First-principles data

formula, space group, functional, bulk modulus [GPa]
ZnCd₃Te₂Se₂, "C2, No. 5", vdW-DF-cx, 48
Al₂Cu₂Pt, "P3m1, No. 156", DFT-PBEsol, 140
MgY2ZnCd3, Cm, DFT-PBEsol, 64
Al₃ZnSr₂, "Cm, No. 8", PET-OMat-S (machine-learned potential), 39
Pd₃Pt₂Fe₄, "C2/m, No. 12", EAM (force field), 198
Zn₂Cd₂MgSe₅, "R3m, No. 160", DFT-PBEsol, 55
ZnPd₃Sr₂Si₄, "P4̄m2, No. 115", hybrid DFT (HSE06), 95
NiRhLaP₂, "P4/nmm, No. 129", PET-OMat-S (machine-learned potential), 141
Co₄Ir, "I4/mmm, No. 139", DFT-PBEsol, 244
IrSc₂Lu₄O₁₂, "P1, No. 1", hybrid DFT (HSE06), 162
Fe4As4TeSe3, P1, PET-OMat-S (machine-learned potential), 133
Al₄Pt₄Ba, "I4/m, No. 87", DFT-PBEsol, 114